compound, case, theory, remark, result
In-Zn-O in the amorphous phase (In:Zn at. ratio 1:2), "O atom (bonded to 4 Zn; 3.56 Å from the defect) at an O vacancy (charge 0; the missing O was bonded to 2 In and 2 Zn; nearest metals Zn at 1.7 Å, In at 1.8 Å, In at 2.1 Å, Zn at 2.9 Å and Zn at 3.5 Å)", DFT (r2SCAN), such values missed their lab check; a learned potential made the glass; it may ionize in a larger cell, ¹⁷O NMR quadrupolar coupling parameter C_Q -0.74 MHz; quadrupolar asymmetry parameter η_Q 0.54
In-Zn-O in the amorphous phase (In:Zn at. ratio 1:1), "O atom (bonded to 2 In and 2 Zn; 2.65 Å from the defect) at interstitial H (charge -1; as a hydroxyl; nearest metals In at 2.6 Å, Zn at 2.6 Å, In at 2.6 Å, Zn at 2.7 Å and In at 2.9 Å)", DFT (r2SCAN), "such values missed their lab check; a learned potential made the glass; it may ionize in a larger cell; metals trap two of the electrons, and in HSE06 such forms are almost never as stable as charge +1", ¹⁷O NMR quadrupolar coupling parameter C_Q 2.53 MHz; quadrupolar asymmetry parameter η_Q 0.34
amorphous phase of In-Ga-Zn-O with 1:3:6 cation stoichiometry, "O atom (bonded to 2 Ga and 1 Zn; 2.95 Å from the defect) at an O vacancy holding one H (charge +1; as H on metal; the missing O was bonded to 1 In, 1 Ga and 1 Zn; nearest metals Ga at 2.0 Å, Zn at 2.3 Å, In at 2.7 Å, Zn at 3.3 Å and Zn at 3.5 Å)", DFT (r2SCAN), such values missed their lab check; a learned potential made the glass; includes a lasting rearrangement of the glass, ¹⁷O NMR quadrupolar coupling parameter C_Q 5.14 MHz; quadrupolar asymmetry parameter η_Q 0.47
In-Ga-O in the amorphous phase (In:Ga at. ratio 3:1), "O atom (bonded to 4 In; 3.04 Å from the defect) at an O vacancy holding one H (charge -1; as H on metal; the missing O was bonded to 3 In and 1 Ga; nearest metals Ga at 1.3 Å, In at 1.7 Å, In at 2.6 Å, In at 2.6 Å and In at 3.7 Å)", HSE06 on r2SCAN geometries, "such values missed their lab check; a learned potential made the glass; metals trap two of the electrons, and in HSE06 such forms are almost never as stable as charge +1", ¹⁷O NMR quadrupolar coupling parameter C_Q 2.22 MHz